First-principles data

Calculations on the reaction MoCp(CO)2* → Mo(CO)2* + (Cp)* on Mo(110) precovered with 11.4 O per nm² (1.75 nm² cell) with rev-vdW-DF2 (remark: the layer has a lower arrangement that the search missed; the barrier may be far too high, as the path may not begin at the reactant's lowest pose) yield a Mo-C distance in the transition state (breaking bond) of 2.46 Å, a magnitude of the transition state's imaginary frequency (rigid slab) of 49 cm-1, a net Bader charge on the adsorbate in the transition state of 0.10 e and a zero-point correction to the forward barrier of -0.08 eV.